Calculated properties

crystal  symmetry  system  functional  average volume per atom [Å3/atom]
LaScGeO5  C2/c  -  MACE-MPA-0 (machine-learned potential)  13.8
γ-InSe  #160  -1% (0001) biaxial strain  HSE06+D3(BJ)  27.7
Al2Se2Te  I41md  at 8 GPa  OFR2  23.0
NbRu2Pt  #123  -  LAK  15.3